Calculated properties

Compound & Space group & Functional & Result \\
\hline
Na2BaPu2O7 & I4/mmm & DFT-r2SCAN & VB1–VB2 splitting in the spin channel of the VBM 0.01 eV \\
Pr2CuO4 & Cmce & DFT-r2SCAN & VB1–VB2 splitting in the spin channel of the VBM 0.28 eV \\
RbFe$_2$Se$_3$ & Cmcm & r2SCAN+rVV10 & VB1–VB2 splitting in the spin channel of the VBM 0.00 eV \\
CaPdVO$_5$ & P$\bar{1}$ & DFT-r2SCAN & VB1–VB2 splitting in the spin channel of the VBM 0.02 eV \\
Mg2PuIrO8 & Cmmm & DFT-r2SCAN & VB1–VB2 splitting in the spin channel of the VBM 0.30 eV \\
Na2FeO3 & P-1 & r2SCAN+U & VB1–VB2 splitting in the spin channel of the VBM 0.25 eV \\
NbFeRuGa & F$\bar{4}$3m & DFT-r2SCAN & VB1–VB2 splitting in the spin channel of the VBM 0.00 eV \\
C$_{18}$H$_{20}$CuN$_2$O$_{10}$S$_2$ & P$\bar{1}$ & r2SCAN+rVV10 & VB1–VB2 splitting in the spin channel of the VBM 0.70 eV; energy separation between the spin-up and spin-down valence-band maxima 0.70 eV \\
Na2MgMnCl6 & R3 & r2SCAN+U & VB1–VB2 splitting in the spin channel of the VBM 0.00 eV \\
UNa$_3$F$_7$ & Cm, No. 8 & r2SCAN+U & VB1–VB2 splitting in the spin channel of the VBM 0.11 eV \\
Gd$_2$(CN$_2$)NCl & Cmmm & DFT-r2SCAN & VB1–VB2 splitting in the spin channel of the VBM 0.39 eV \\
Sr$_2$BiCu$_3$O$_6$ & P4/mmm & DFT-r2SCAN & VB1–VB2 splitting in the spin channel of the VBM 0.00 eV \\
AgNiF$_4$ & P2$_1$/c & r2SCAN+U & VB1–VB2 splitting in the spin channel of the VBM 0.11 eV \\
Ac$_3$FeGa$_2$O$_9$ & P$\bar{3}$m1 & r2SCAN+U & VB1–VB2 splitting in the spin channel of the VBM 0.28 eV \\
Mn4SiO7 & P63 & r2SCAN+U & VB1–VB2 splitting in the spin channel of the VBM 0.00 eV \\
FeBr$_2$ & Ibam & r2SCAN+U+rVV10 & VB1–VB2 splitting in the spin channel of the VBM 0.30 eV \\
Ni$_2$As$_2$O$_7$ & P1 & r2SCAN+U & VB1–VB2 splitting in the spin channel of the VBM 0.01 eV \\
La$_3$YbCu$_2$O$_8$ & P4mm & DFT-r2SCAN & VB1–VB2 splitting in the spin channel of the VBM 0.06 eV \\
La$_7$CoBr$_{12}$ & R$\bar{3}$ & r2SCAN+rVV10 & VB1–VB2 splitting in the spin channel of the VBM 0.21 eV \\
NpNBr & R$\bar{3}$m & r2SCAN+rVV10 & VB1–VB2 splitting in the spin channel of the VBM 0.00 eV \\
K$_2$TaI$_2$Br$_4$ & P$\bar{1}$ & r2SCAN+rVV10 & VB1–VB2 splitting in the spin channel of the VBM 1.71 eV \\
HgNi2Br6 & P-31m & r2SCAN+U+rVV10 & VB1–VB2 splitting in the spin channel of the VBM 0.00 eV \\
LiCuU$_2$O$_2$Se$_2$ & P$\bar{4}$m2 & DFT-r2SCAN & VB1–VB2 splitting in the spin channel of the VBM 0.00 eV \\
Sr2BiIrO6 & R-3 & DFT-r2SCAN & VB1–VB2 splitting in the spin channel of the VBM 0.35 eV \\
CsCuMnBr$_6$ & P1 & r2SCAN+U+rVV10 & VB1–VB2 splitting in the spin channel of the VBM 0.01 eV \\
KMnSnCl$_5$ & C2/c & r2SCAN+U+rVV10 & VB1–VB2 splitting in the spin channel of the VBM 0.42 eV \\
NaCuScCl$_6$ & C2 & DFT-r2SCAN & VB1–VB2 splitting in the spin channel of the VBM 0.22 eV \\
Mg2InOsO6 & R3 & DFT-r2SCAN & VB1–VB2 splitting in the spin channel of the VBM 0.11 eV \\
Na$_4$Y$_3$NpSe$_8$ & R$\bar{3}$m & r2SCAN+rVV10 & VB1–VB2 splitting in the spin channel of the VBM 0.05 eV \\
Cs2Cu2NpTe4 & C2/m & r2SCAN+rVV10 & VB1–VB2 splitting in the spin channel of the VBM 0.00 eV \\
CaLa$_2$MnO$_6$ & R$\bar{3}$ & r2SCAN+U & VB1–VB2 splitting in the spin channel of the VBM 0.00 eV \\
KCrH$_4$ & P$\bar{1}$ & DFT-r2SCAN & VB1–VB2 splitting in the spin channel of the VBM 0.00 eV \\